Computed values

[PET-OMAD-S+D3(BJ) (machine-learned potential)] ordered CdSe0.5S0.5 in P-4m2: bulk elastic modulus = 61 GPa
[PBE+D3(BJ)] HfSeTe in P3m1, 2D sheet, 1 monolayer: average DOS within approximately ±0.2 eV of the Fermi level = 0.222 states/eV per atom